hexagonal cesium sodium selenide (CsNaSe) (P-6m2, #187) | PBEsol | formation energy per atom -1.03 eV atom⁻¹
tetragonal intermetallic SrPdZnGa2 (I-4m2, #119) | r2SCAN | formation energy per atom -0.56 eV atom⁻¹
tetragonal hafnium molybdenum nitride (HfMo2N) (P4/nmm, #129) | HSE06 | formation energy per atom -0.89 eV atom⁻¹
TiTaC (P21/m) | r2SCAN | formation energy per atom -0.74 eV atom⁻¹
orthorhombic intermetallic AuCu4In3 (Pmm2, #25) | PBEsol | formation energy per atom 0.08 eV atom⁻¹
chalcopyrite ZnSiP2 (I-42d, #122) | vdW-DF2 | formation energy per atom -0.34 eV atom⁻¹ [expt.: formation enthalpy -123.9 kJ/mol]
CuAu-ordered GaCuS2 (P-4m2, #115) | PET-OMAD-S+D3(BJ) (machine-learned potential) | formation energy per atom -0.66 eV atom⁻¹
Li2Ga2S3Se (C2) | r2SCAN+D3(BJ)-ATM | formation energy per atom -1.21 eV atom⁻¹
hexagonal lithium barium arsenide (LiBaAs) (P-6m2, #187) | PET-MAD-S 1.6 (machine-learned potential) | formation energy per atom -1.15 eV atom⁻¹
orthorhombic intermetallic NbWMo3 (Cmcm, #63) | PET-OMat-S (machine-learned potential) | formation energy per atom -0.08 eV atom⁻¹
rhombohedral SnNa2GeCl6 (R3, #146) | r2SCAN | formation energy per atom -1.45 eV atom⁻¹
tetragonal SrSeO4 (I41/amd, #141) | mBEEF | formation energy per atom -1.94 eV atom⁻¹ [expt.: SrSeO4 (P21/c): formation enthalpy -1143 kJ/mol, or -1.974 eV/atom (298 K)]
trigonal indium manganese vanadium chloride (InMnVCl6) (P312, #149) | PBEsol | formation energy per atom -1.11 eV atom⁻¹
monoclinic strontium niobium oxide (SrNb2O6) (C2/m, #12) | LDA (remark: doubtful: it includes the strain energy of another functional's geometry) | formation energy per atom -3.09 eV atom⁻¹
HfPdNi (I4mm) | r2SCAN+rVV10 | formation energy per atom -0.57 eV atom⁻¹
tetragonal scandium zirconium mercury nitride (ScZr2HgN) (P4/mmm, #123) | rev-vdW-DF2 | formation energy per atom -1.04 eV atom⁻¹
tetragonal intermetallic Hf2NbZn (P4/mmm, #123) | PET-OMAD-S (machine-learned potential) | formation energy per atom -0.10 eV atom⁻¹
trigonal ordered Mg0.5Hg0.5Se (P3m1, #156) | r2SCAN | formation energy per atom -0.85 eV atom⁻¹
orthorhombic VHf3CN3 (Pmmm, #47) | PBEsol | formation energy per atom -1.52 eV atom⁻¹
BaSr3H4P4 (Imm2) | PBEsol | formation energy per atom -0.70 eV atom⁻¹
YAgSSe (Cmm2) | PBEsol | formation energy per atom -1.31 eV atom⁻¹
rhombohedral indium gallium antimonide (In2Ga5Sb7) (R3m, #160) | LDA (remark: doubtful: it includes the strain energy of another functional's geometry) | formation energy per atom -0.11 eV atom⁻¹
rhombohedral AlGa3PSb3 (R3m, #160) | PBEsol | formation energy per atom -0.14 eV atom⁻¹
TiMoNiAl (F-43m) | r2SCAN | formation energy per atom -0.23 eV atom⁻¹
tetragonal Mo2W2Si7Ge (I4mm, #107) | optB88-vdW | formation energy per atom -0.15 eV atom⁻¹
rhombohedral MgPb3Se2Te2 (R3m, #160) | rev-vdW-DF2 (remark: doubtful: it includes the strain energy of another functional's geometry) | formation energy per atom -0.61 eV atom⁻¹
rhombohedral Ba2RbO6At (R-3, #148) | HSE06 | formation energy per atom -1.61 eV atom⁻¹
hexagonal cesium silver telluride (CsAgTe) (P63/mmc, #194) | vdW-DF3-opt1 (remark: doubtful: it includes the strain energy of another functional's geometry) | formation energy per atom -0.68 eV atom⁻¹
CdZn2Se2Te (P3m1) | LDA (remark: doubtful: it includes the strain energy of another functional's geometry) | formation energy per atom -0.46 eV atom⁻¹
trigonal niobium tantalum tin selenide (NbTaSnSe6) (P3m1, #156) | r2SCAN+rVV10 | formation energy per atom -0.73 eV atom⁻¹
monoclinic sodium tin zirconium selenide (Na2SnZrSe4) (P2/m, #10) | HSE06 | formation energy per atom -1.19 eV atom⁻¹
cubic magnesium hafnium arsenide (MgHf3As4) (Pm-3m, #221) | vdW-DF3-opt1 | formation energy per atom -0.88 eV atom⁻¹